CH$_2$N(CH$_2$)CH$_2$(ads) → CH$_2$N(CH)CH$_2$(ads) + H(ads) on the Pt(111) surface by RPBE//rev-vdW-DF2 (remark: not checked against measurements) → ΔE$_r$ (each adsorbed species calculated separately) 1.04 eV